MS-PBEl run on Al1 Ir3 Ti2 (space group P4/mmm) finished: DOS near EF (about ±0.2 eV) = 0.528 states/eV per atom
PBEsol run on Bi1 O2 Sc2 (space group I4/mmm) finished: DOS near EF (about ±0.2 eV) = 0.114 states/eV per atom, Hill shear modulus = 37.80 GPa, E_Hill = 98.69 GPa, elastic constant C11 = 166.8 GPa, elastic constant C12 = 89.30 GPa, elastic constant C13 = 34.91 GPa
mBEEF run on B2 RuAl finished: DOS near EF (about ±0.2 eV) = 0.749 states/eV per atom, Fermi-surface average of vF = 5.834 10⁵ m/s
HSE06 run on As2 In1 Zn1 (space group P2/m) finished: DOS near EF (about ±0.2 eV) = 0.318 states/eV per atom, Fermi-surface average of vF = 8.817 10⁵ m/s
HSE06 run on Au1 Cu1 Pt1 Ti1 (space group I-4m2) finished: DOS near EF (about ±0.2 eV) = 0.324 states/eV per atom, Fermi-surface average of vF = 2.748 10⁵ m/s
r2SCAN run on Ge1 Sr2 Zn3 (space group R-3m) finished: DOS near EF (about ±0.2 eV) = 0.499 states/eV per atom, polarization-averaged intraband plasma energy = 5.297 eV, Drude plasma frequency for light polarized in the basal plane = 4.674 eV, unscreened plasma frequency along c = 6.363 eV, directionally averaged resistivity–mean free path product = 12.57 10⁻¹⁶ Ω m², ab-plane ρ × λ = 14.95 10⁻¹⁶ Ω m²
LDA run on ordered Sn0.25Si0.75 (space group Pmma) finished: DOS near EF (about ±0.2 eV) = 0.116 states/eV per atom
r2SCAN+D3(BJ) run on Ga3 Ge1 Sr2 (space group Pmm2), on the lattice of Sr2Al3Ge finished: DOS near EF (about ±0.2 eV) = 0.280 states/eV per atom